Simulation summary

With PBEsol, we obtain for CrC [P63/mmc] a density of states within about 0.4 eV of the Fermi level of 0.529 states/eV per atom.

With HSE12s, we obtain for AgAuIn4 [P-6m2] (3 + 3 superlattice) (remark: doubtful: differences from other cells or methods may come from unequal k-meshes, smearings or other settings) a density of states within about 0.4 eV of the Fermi level of 0.312 states/eV per atom.

With SCAN, we obtain for CuPtCo2O4 [P2/m] (1 + 1 superlattice) a density of states within about 0.4 eV of the Fermi level of 0.208 states/eV per atom.

Calculations on BaAu2Ga2 [P4/nmm] with rSCAN yield a density of states within about 0.4 eV of the Fermi level of 0.518 states/eV per atom.

With r2SCAN, we obtain for Mn2Mo2Fe [P4/n] (2 + 2 superlattice) a density of states within about 0.4 eV of the Fermi level of 0.958 states/eV per atom, a spin polarisation near the Fermi level of 11.98 % and a largest spin moment on one atom of 2.472 μB.

Calculations on Ti2SnP [P63/mmc] with PBEsol yield a density of states within about 0.4 eV of the Fermi level of 0.703 states/eV per atom.

With WC, we obtain for NbNi3 [P63/mmc] a density of states within about 0.4 eV of the Fermi level of 0.607 states/eV per atom.

Calculations on Ta2NiRh [P2/m] (4 + 4 superlattice) with r2SCAN+rVV10 yield a density of states within about 0.4 eV of the Fermi level of 0.887 states/eV per atom.

With r2SCAN, we obtain for LaRuIrAsSi [P4mm] (2 + 2 superlattice) a density of states within about 0.4 eV of the Fermi level of 0.448 states/eV per atom.

With LDA, we obtain for Pt2Cu3Au3 [P2/m] (1 + 1 superlattice) a density of states within about 0.4 eV of the Fermi level of 0.374 states/eV per atom.

With r2SCAN, we obtain for ZrTiMn4 [F-43m] (remark: doubtful) a density of states within about 0.4 eV of the Fermi level of 0.876 states/eV per atom, a spin polarisation near the Fermi level of 31.20 % and a largest spin moment on one atom of 1.816 μB.

With LDA, we obtain for Ni3Si [Pm-3m] a density of states within about 0.4 eV of the Fermi level of 0.623 states/eV per atom.

With HISS, we obtain for Y2GaSn2 [Immm] a density of states within about 0.4 eV of the Fermi level of 0.394 states/eV per atom.

With SCAN, we obtain for Pd2AuSn [Fm-3m] a density of states within about 0.4 eV of the Fermi level of 0.376 states/eV per atom.

With MS2, we obtain for V2InC [P63/mmc] a density of states within about 0.4 eV of the Fermi level of 0.666 states/eV per atom.

Calculations on Nb2B3 [Cmcm] with PBEsol yield a density of states within about 0.4 eV of the Fermi level of 0.279 states/eV per atom.

Calculations on CrV2C [Cmcm] with AM05 yield a density of states within about 0.4 eV of the Fermi level of 0.694 states/eV per atom.

Calculations on HfW2N [P4/nmm] with rev-vdW-DF2 yield a density of states within about 0.4 eV of the Fermi level of 0.488 states/eV per atom.

With HSE06, we obtain for L12 TiRh3 a density of states within about 0.4 eV of the Fermi level of 0.583 states/eV per atom.

Calculations on TaTiCo2 [P4/mmm] (1 + 1 superlattice) with PBEsol yield a density of states within about 0.4 eV of the Fermi level of 1.297 states/eV per atom, a spin polarisation near the Fermi level of 2.70 % and a largest spin moment on one atom of 0.850 μB.

Calculations on Ca2Ni3CuSiGe [P3m1] (1 + 1 superlattice) with PBEsol yield a density of states within about 0.4 eV of the Fermi level of 0.507 states/eV per atom, a shear modulus (Hill average) of 43.90 GPa, a Young's modulus (Hill average) of 111.6 GPa, an elastic constant C11 of 216.6 GPa, an elastic constant C12 of 74.62 GPa and an elastic constant C13 of 24.05 GPa.

With SOGGA11, we obtain for Nb2Mo4Co3Ru3 [Pmm2] (1 + 1 superlattice) a density of states within about 0.4 eV of the Fermi level of 1.085 states/eV per atom.

With r2SCAN, we obtain for TiCuAu [P6/mmm] (2 + 2 superlattice) a density of states within about 0.4 eV of the Fermi level of 0.702 states/eV per atom.

Calculations on BaEuZn4Si3Ge [Amm2] (1 + 1 superlattice) with HSE06 (remark: doubtful) yield a density of states within about 0.4 eV of the Fermi level of 0.157 states/eV per atom.

Calculations on PdPt2NiSiGe [P3m1] (3 + 3 superlattice) with PBEsol yield a density of states within about 0.4 eV of the Fermi level of 0.334 states/eV per atom.

With LDA, we obtain for ordered HfS0.5Se1.25Te0.25 [P3m1] a density of states within about 0.4 eV of the Fermi level of 0.196 states/eV per atom.

Calculations on Sr2Ag2PBi [P3m1] with WC yield a density of states within about 0.4 eV of the Fermi level of 0.171 states/eV per atom.

With r2SCAN, we obtain for V2Co3Rh3 [R-3m] (1 + 1 superlattice) a density of states within about 0.4 eV of the Fermi level of 0.797 states/eV per atom.

Calculations on Li2PbPH [Cmcm] with SCAN yield a density of states within about 0.4 eV of the Fermi level of 0.107 states/eV per atom.

With WC, we obtain for Nb2Ta2AlGa [P-6m2] (1 + 1 superlattice) a density of states within about 0.4 eV of the Fermi level of 0.741 states/eV per atom.

Calculations on BaPt2Cu2Au [Cccm] with AM05 yield a density of states within about 0.4 eV of the Fermi level of 0.424 states/eV per atom.

With HSEsol, we obtain for ordered ScMnSi0.75Ge0.25 [Pm] a density of states within about 0.4 eV of the Fermi level of 0.423 states/eV per atom, a spin polarisation near the Fermi level of -48.75 % and a largest spin moment on one atom of 4.049 μB.